Computed values

- Li$_{3}$BaSr$_{2}$BiSb$_{2}$ [Amm2]: r2SCAN+rVV10 average volume per atom 29.8 Å³ per atom
- Rb2CaFeF6 [I4/mmm]: r2SCAN+U net spin moment 0.40 μB/atom
- CaGa$_{3}$Ge [Cm]: r2SCAN meta-GGA elastic stiffness constant C$_{11}$ 72.4 GPa, elastic stiffness constant C$_{12}$ 40.1 GPa, elastic stiffness constant C$_{13}$ 37.5 GPa, elastic stiffness constant C$_{22}$ 114 GPa, elastic stiffness constant C$_{23}$ 30.4 GPa, elastic stiffness constant C$_{33}$ 122 GPa
- MnFeSbO6 [P42nm]: r2SCAN+U shifted to the HSE06 gap real part of the refractive index at 589 nm with the electric field perpendicular to c 2.43, refractive index for 589 nm light polarised parallel to the c-axis 2.59
- Fr$_{2}$CdS$_{2}$ [Ibam]: r2SCAN+rVV10 electron effective mass m* 0.25 mₑ
- CrMn$_{2}$B$_{6}$ [Immm]: r2SCAN meta-GGA chromium 3d occupation number per atom 5.2, E$_{F}$-referenced center of mass of the occupied Cr 3d partial DOS -2.56 eV, manganese 3d occupation number per atom 6.0, E$_{F}$-referenced center of mass of the occupied Mn 3d partial DOS -2.73 eV, boron 2p occupation number per atom 2.4, E$_{F}$-referenced center of mass of the occupied B 2p partial DOS -5.71 eV
- Hf$_{6}$FeSn$_{2}$ [P$\bar{6}$2m]: r2SCAN meta-GGA mean Bader charge on hafnium atoms 0.91 e, mean Bader charge on iron atoms -2.18 e, mean Bader charge on tin atoms -1.65 e
- LaCu$_{2}$As$_{2}$O$_{4}$Te$_{2}$ [C2/m]: r2SCAN meta-GGA interband ε$_{2}$ at 0.5 eV 8.4, interband ε$_{2}$ at 0.75 eV 6.8, interband ε$_{2}$ at 1 eV 1.4, interband ε$_{2}$ at 1.25 eV 0.76, interband ε$_{2}$ at 1.5 eV 1.3, interband ε$_{2}$ at 2 eV 13
- Cs$_{2}$Cu$_{2}$CdBr$_{6}$ [C2/m]: r2SCAN+rVV10 mean Bader charge on cesium atoms 0.86 e, mean Bader charge on copper atoms 0.49 e, mean Bader charge on cadmium atoms 1.07 e, mean Bader charge on bromine atoms -0.63 e
- Zr4FeRh [P4/mcc]: r2SCAN meta-GGA zirconium 4d occupation number per atom 3.0, E$_{F}$-referenced center of mass of the occupied Zr 4d partial DOS -1.68 eV, iron 3d occupation number per atom 6.9, E$_{F}$-referenced center of mass of the occupied Fe 3d partial DOS -1.85 eV, rhodium 4d occupation number per atom 8.3, E$_{F}$-referenced center of mass of the occupied Rh 4d partial DOS -3.13 eV
- ZrCoZn2 [Cmcm]: r2SCAN meta-GGA net spin moment 0.00 μB/atom
- C$_{13}$H$_{18}$O$_{2}$S$_{5}$ [C2/c]: HSE06 hybrid DFT computed band gap E$_{g}$ 3.07 eV